In2CrTe4 in C2/m | HSE06+D3 (remark: the magnetic order is undecided) | maximum magnetic moment on an individual atom 3.66 Bohr magnetons | saturation magnetic polarisation J_s 0.00 T | energy by which FM order is favored over the best competing order -78 meV per magnetic atom
RbV3O8 in P21/m | r²SCAN | clamped-ion permittivity ε_∞ computed with the r2SCAN functional 4.17
Ag12Al11AsSe12S12 in #1 | r²SCANh | calculated bandgap energy 2.3 eV
NdAu2Ge2 (001) in #139 | r²SCAN | surface energy σ 0.7 J m-2
Gd3AlO6 in #36, sulfur interstitial defect (S_i) | r²SCAN | S binding energy (one added atom) -3.06 eV | partial atomic volume of a single added S atom 21.1 Å3 | M_tot(host cell + one S atom) − M_tot(host cell) 0.00 Bohr magnetons
KTmBr4 in #15 | r²SCAN+rVV10 (remark: 4f moments left out) | net magnetization 0.0 μ_B/atom
chalcopyrite cadmium germanium arsenide | r²SCAN+rVV10 | ΔE_f -0.1 eV/atom [expt.: formation enthalpy -0.168 eV/atom]
HgSbAs in #160 | r²SCAN+rVV10 | shear elastic modulus 10 GPa | Young's modulus 26 GPa
AgCdInSe3 in #20 | r²SCAN+rVV10 | calculated density 5.69 g/cc | energy relative to the most stable decomposition products 2 meV/atom | cohesive energy per atom 3.11 eV/atom
Lu16Zr15TiO56 in #8 | r²SCAN | calculated density 6.16 g/cc | energy relative to the most stable decomposition products 127 meV/atom | cohesive energy per atom 7.29 eV/atom
α-Si3N4 in P31c, Cr on Si's site | r²SCAN, against HSE06's band edges | donor transition level below the conduction band minimum 5.25 eV | acceptor charge transition level referenced to the VBM 3.37 eV | deepest defect transition level, from the nearer of the VBM and CBM 2.76 eV | defect PL peak position 2.55 eV | classical capture barrier height in the configuration coordinate diagram 1.98 eV
dolomite-type SrMg(CO3)2, temperature: 873, phases: crystal | r²SCAN | volume of the crystal at 873 K from ab initio molecular dynamics 11.86 Å^3/atom
NaMn2N3 in Cmc21, (001) surface | r²SCAN | r2SCAN molecular adsorption energy of H2O -0.57 eV
Ba2InO4 in #139 | r²SCAN | volume 17 Å^3/atom
C11b Zr2Pd (107) | r²SCAN | work function 3.7 eV
Fe5AlSi4 in #123 | r²SCAN | shear elastic modulus 158 GPa | Young's modulus 393 GPa
Zr3SnO8 in P2 | r²SCAN | clamped-ion permittivity ε_∞ computed with the r2SCAN functional 4.56
YAlSe3 in #14 | r²SCAN | bulk modulus B_0 44 GPa
Ti4TaMo in C2/m, (201) surface | r²SCAN | work function 3.5 eV
thallium calcium bromide in #62 | r²SCAN+rVV10 | ΔE_f -1.8 eV/atom
TbSb3Se6 in #11, hydrogen interstitial defect (H_i) | r²SCAN+rVV10, against HSE06's band edges (remark: 4f levels left out) | deepest defect transition level, from the nearer of the VBM and CBM 0.50 eV | donor transition level below the conduction band minimum 0.50 eV | acceptor charge transition level referenced to the VBM 0.52 eV
Ag2CdSiTeS3 (010) in #8 | r²SCAN+rVV10 | surface energy σ 0.6 J m-2
Ba16MoGe16Si15 in R3 | r²SCAN | calculated density 5.00 g/cc | energy relative to the most stable decomposition products 110 meV/atom | cohesive energy per atom 4.00 eV/atom
InSbSe in #62 | r²SCAN+rVV10, averaged at 300 K, over all directions | direction-averaged hole mass 0.59 m_e